| Formula | Theory | Remark | Square of the Drude plasma energy, (ħω_p)² [eV²] |
|---|---|---|---|
| CsCl-type RuAl | DFT (PBEsol) | not checked against measurements | 62.2 |